RPBE predicts that an additional atom of aluminum in NiSi2 (space group Fm-3m) (occupying a Si site after displacing its Si atom) (remark: not checked against measurements; a lower pair with a displaced host atom isn't counted; the real crystal may never be dilute in its defects) has a formation energy relative to the most stable Al site in the extreme Ni-rich limit, where a native defect has zero formation energy of 3.66 eV, a formation energy relative to the most stable Al site in the extreme Si-rich limit, where a native defect has zero formation energy of 3.00 eV and a ΔEf relative to the most stable Al site (midpoint chemical potentials) of 3.33 eV.